CdHg2ZnTe4 (Pm) was studied in Stillinger-Weber (force field), where its compression modulus equals 45 GPa.

Pt4InSn7 (P-43m) was studied in r2SCAN meta-GGA, where its compression modulus equals 107 GPa.

Within DFT (PBEsol), YNi2Zn (R-3m) is found to have a compression modulus of 99 GPa.

HfAs2 (P4/nmm) was studied in SevenNet-l3i5 (machine-learned potential), where its compression modulus equals 107 GPa.

Within DFT (PBEsol), InGe2 (C2/m) is found to have a compression modulus of 57 GPa.

Ir4NbV3 (I4/mmm) was studied in DFT (PBEsol), where its compression modulus equals 294 GPa.

Within PET-MAD-S 1.6+D3(BJ) (machine-learned potential), MgThBr6 (C2/m) is found to have a compression modulus of 16 GPa.

Within DFT (PBEsol), NaIn2GaI4 (P2/m) is found to have a compression modulus of 18 GPa.

Within DFT (PBEsol), Ba2Au2Ag2SnGe3 (C2) is found to have a compression modulus of 69 GPa.

TiAl2Si (I-4m2) was studied in DFT (PBEsol), where its compression modulus equals 124 GPa.

VMo3 (Immm) was studied in DFT (PBEsol), where its compression modulus equals 263 GPa.

CuAgIn (Cc) was studied in PET-OMat-S (machine-learned potential), where its compression modulus equals 76 GPa.